Simulation summary

formula & system & method & remark & adsorption energy (negative if bound) [eV] \\
\hline
Me2AlCl on bare Nb(110) & intact molecule, surface coverage 0.81 nm^-2 & r2SCAN+rVV10 & this method missed its lab check; counts from the monomer, though the vapour can be largely dimers; at best metastable, as a reacted form is lower in r2SCAN+rVV10 & -2.24 \\